DFT (r2SCAN) run on a-InGaZnO4 model prepared by cooling at 270 K/ps, In atom (with a share of the trapped electrons; neighbours O at 2.17, 2.24, 2.25 and 2.55 Å; nearest metal In at 2.86 Å; 0.99 Å from the defect) at an O vacancy (charge 0; the missing O was bonded to 2 In and 1 Ga; nearest metals In at 1.0 Å, In at 2.2 Å, Ga at 2.9 Å, Ga at 3.4 Å and Zn at 3.7 Å) (remark: a learned potential made the glass; the structure isn't a minimum in HSE06) finished: change in s-orbital occupation in the atomic sphere relative to the same atom in the defect-free structure = 0.16